crystal; space group; method; remark; result
AgGaSeTe; Cc; MACE-MPA-0 (machine-learned potential); without LO-TO splitting; highest optical phonon frequency at Γ 207 cm-1
rhombohedral TiNb₅N₆; R32, rhombohedral; r²SCAN; -; mean atomic volume 11 Å³ per atom